Simulation summary

[transition-state theory on rev-vdW-DF2//r²SCAN+rVV10] a-SiO2 (4.1 OH/nm²), reaction [C5H13O2Si]* + Mo(PhEt)2 → [C5H13O2Si]Mo(PhEt)* + PhEt (Mo(PhEt)2 = bis(ethylbenzene)molybdenum) at a full inhibitor layer of trimethoxy(propyl)silane (bound by Si(nPr)(OMe)3 + H* → SiC5H13O2* + CH4O; 2.8 per nm²), 1.45 nm² cell, gas at 10 Pa (remark: not checked against measurements; from a constrained structure, not a true saddle; one patch of a glass that a learned potential made; the slab has a lower form; with estimated vibrations): Arrhenius activation energy of the reaction from the adsorbed state at 250 °C = 2.94 eV, log10 of the rate constant from the adsorbed state in s⁻¹ at 250 °C = -15.6, log10 of the probability of reaction per gas-surface collision at 250 °C = -29.1
[transition-state theory on rev-vdW-DF2//r²SCAN+rVV10] monoclinic ZrO2(-111), hydroxylated (4.5 bridging OH per nm²), reaction O-H* + Ru(EtCp)2 → O-Ru(EtCp)* + EtCpH (Ru(EtCp)2 = bis(ethylcyclopentadienyl)ruthenium) at a full inhibitor layer of aniline (bound by aniline + OH* → C6H6N* + H2O; 2.3 per nm²), less one molecule per cell,, 1.33 nm² cell, gas at 10 Pa (remark: not checked against measurements; an unconfirmed saddle; with estimated vibrations): Arrhenius activation energy of the reaction from the adsorbed state at 250 °C = 2.22 eV, log10 of the rate constant from the adsorbed state in s⁻¹ at 250 °C = -8.9, lg(k_rev/s⁻¹), T = 250 °C = 8.4, log10 of the probability of reaction per gas-surface collision at 250 °C = -18.2
[transition-state theory on r²SCAN+rVV10] amorphous MoO3 with 4.1 OH per nm² (a model of molybdenum's native oxide), reaction Mo(CO)6 → Mo(CO)5* + CO, 1.46 nm² cell, gas at 10 Pa (remark: this method missed its lab check on sticking probabilities; from a constrained structure, not a true saddle; one patch of a glass that a learned potential made; with estimated vibrations): Arrhenius activation energy of the reaction from the adsorbed state at 250 °C = 1.35 eV, log10 of the pre-exponential factor for the reaction from the adsorbed state in s⁻¹ at 250 °C = 12.8, log10 of the rate constant from the adsorbed state in s⁻¹ at 250 °C = -0.3, log10 of the probability of reaction per gas-surface collision at 250 °C = -11.4
[transition-state theory on ωB97M-V//r²SCAN+rVV10] a-HfO2 (6.7 OH/nm²), reaction PH3 → PH2* + H* (with the H going to the surface's O), 1.19 nm² cell, gas at 10 Pa (remark: r2SCAN+rVV10 missed its lab check on sticking probabilities; one patch of a glass that a learned potential made; other bonds change too): Arrhenius activation energy of the reaction from the adsorbed state at 250 °C = 1.00 eV, log10 of the rate constant from the adsorbed state in s⁻¹ at 250 °C = 1.9, lg(k_rev/s⁻¹), T = 250 °C = 9.8, log10 of the forward rate per site in s⁻¹ at 250 °C, ignoring the reverse reaction = -3.7
[transition-state theory on r²SCAN+rVV10] bare Cu(111) slab, reaction Ru(EtCp)2 → C14H17Ru* + H* (by C-H scission; Ru(EtCp)2 = bis(ethylcyclopentadienyl)ruthenium) at a full inhibitor layer of butanethiol (bound by BuSH → C4H9S* + ½ H2; 6.1 per nm²), less one molecule per cell,, 1.48 nm² cell, gas at 10 Pa (remark: not checked against measurements; an unconfirmed saddle; with estimated vibrations): Arrhenius activation energy of the reaction from the adsorbed state at 250 °C = 2.21 eV, log10 of the pre-exponential factor for the reaction from the adsorbed state in s⁻¹ at 250 °C = 13.9, log10 of the rate constant from the adsorbed state in s⁻¹ at 250 °C = -7.4, lg(k_rev/s⁻¹), T = 250 °C = 6.9, log10 of the probability of reaction per gas-surface collision at 250 °C = -19.3
[transition-state theory on optB88-vdW//r²SCAN+rVV10] bare Co(0001) slab, reaction Ru(EtCp)2 → C14H17Ru* + H* (by C-H scission; Ru(EtCp)2 = bis(ethylcyclopentadienyl)ruthenium) at a full inhibitor layer of ethanol (bound by EtOH → C2H5O* + ½ H2; 5.4 per nm²), less one molecule per cell,, 1.47 nm² cell, gas at 10 Pa (remark: not checked against measurements; an unconfirmed saddle; the reference layer relaxed to a lower form; with estimated vibrations): Arrhenius activation energy of the reaction from the adsorbed state at 250 °C = 1.33 eV, log10 of the rate constant from the adsorbed state in s⁻¹ at 250 °C = 0.3, lg(k_rev/s⁻¹), T = 250 °C = 6.2, log10 of the probability of reaction per gas-surface collision at 250 °C = -11.6
[transition-state theory on HSE06-D3(BJ)//r²SCAN+rVV10] a-Al2O3 (7.2 OH/nm²), reaction [C6H6N]* + MoO2Br2 → Br* + [C6H6N]MoO2Br at a full inhibitor layer of aniline (bound by aniline + OH* → C6H6N* + H2O; 4.5 per nm²), 1.11 nm² cell, gas at 10 Pa (remark: not checked against measurements; from a constrained structure, not a true saddle; one patch of a glass that a learned potential made; the slab has a lower form; the top may be a constrained point on the way into the layer; with estimated vibrations): Arrhenius activation energy of the reaction from the adsorbed state at 400 °C = 1.41 eV, log10 of the rate constant from the adsorbed state in s⁻¹ at 400 °C = 1.6, log10 of the probability of reaction per gas-surface collision at 400 °C = -13.9
[transition-state theory on optB88-vdW//r²SCAN+rVV10] bare W(110) slab, reaction MoCl5 → MoCl4* + Cl* at a full inhibitor layer of tris(dimethylamino)(methyl)silane (bound by SiMe(NMe2)3 → SiC5H15N2* + C2H6N*; 1.3 per nm²), 1.48 nm² cell, gas at 10 Pa (remark: not checked against measurements; the inhibitors move aside, over an unknown barrier; with estimated vibrations): Arrhenius activation energy of the reaction from the adsorbed state at 400 °C = 0.30 eV, log10 of the rate constant from the adsorbed state in s⁻¹ at 400 °C = 11.0, lg(k_rev/s⁻¹), T = 400 °C = 12.0, log10 of the forward rate per site in s⁻¹ at 400 °C, ignoring the reverse reaction = 4.1
[transition-state theory on optB88-vdW//r²SCAN+rVV10] bare Mo(110) slab, reaction Mo(C6H6)2 → C12H11Mo* + H* (by C-H scission) at a full inhibitor layer of acetylacetone (enol) (bound by Hacac → C5H7O2* + ½ H2; 3.3 per nm²), less one molecule per cell,, 1.54 nm² cell, gas at 10 Pa (remark: not checked against measurements; a spectator ligand has slipped on or left its metal; a structure isn't fully relaxed; from a constrained structure, not a true saddle; with estimated vibrations): Arrhenius activation energy of the reaction from the adsorbed state at 250 °C = 2.19 eV, log10 of the rate constant from the adsorbed state in s⁻¹ at 250 °C = -9.3, lg(k_rev/s⁻¹), T = 250 °C = -0.8, log10 of the probability of reaction per gas-surface collision at 250 °C = -18.0
[transition-state theory on HSE06-D3(BJ)//r²SCAN+rVV10] amorphous WO3, OH coverage 4.1 nm⁻² (native WOx model), reaction O-H* + MoO2Cl2 → O-MoO2Cl* + HCl at a full inhibitor layer of ethanol (bound by EtOH + OH* → C2H5O* + H2O; 3.4 per nm²), 1.46 nm² cell, gas at 10 Pa (remark: not checked against measurements; one patch of a glass that a learned potential made; with estimated vibrations): Arrhenius activation energy of the reaction from the adsorbed state at 400 °C = 1.35 eV, log10 of the rate constant from the adsorbed state in s⁻¹ at 400 °C = 3.1, lg(k_rev/s⁻¹), T = 400 °C = 10.4, log10 of the probability of reaction per gas-surface collision at 400 °C = -7.6
[transition-state theory on rev-vdW-DF2//r²SCAN+rVV10] Cu2O(100) slab with 5.6 bridge-bonded OH per nm² (native Cu oxide model), reaction O-H* + WCl5 → O-WCl4* + HCl, 1.43 nm² cell, gas at 10 Pa (remark: this method missed its lab check on sticking probabilities; a lower, reacted state exists; an electron probably moves on adsorption; includes a rearrangement of the surface; with estimated vibrations): Arrhenius activation energy of the reaction from the adsorbed state at 250 °C = 0.27 eV, log10 of the rate constant from the adsorbed state in s⁻¹ at 250 °C = 10.8
[transition-state theory on r²SCAN+rVV10] Si(100)-(2×1) with one Si–OH and one Si–H per dimer and all Si–OH sites along the same edge of the row, reaction O-H* + SiMe3(NMe2) → O-SiMe3* + HNMe2 (SiMe3(NMe2) = (dimethylamino)trimethylsilane), 1.18 nm² cell, gas at 10 Pa (remark: this method missed its lab check on sticking probabilities): Arrhenius activation energy of the reaction from the adsorbed state at 250 °C = 0.62 eV, log10 of the pre-exponential factor for the reaction from the adsorbed state in s⁻¹ at 250 °C = 11.4, log10 of the rate constant from the adsorbed state in s⁻¹ at 250 °C = 5.5, lg(k_rev/s⁻¹), T = 250 °C = -0.3, log10 of the probability of reaction per gas-surface collision at 250 °C = -5.5